First-principles data

* SnPt6Ta (P4/mmm): WC near-Fermi-level density of states (DOS, window half-width ≈ 0.2 eV) 0.543 states/eV per atom
* C10H10Cl2CdN6O2 (P-1), +2.4% biaxial strain in the (001) plane, other dimensions held: r2SCANh calculated E_gap 3.69 eV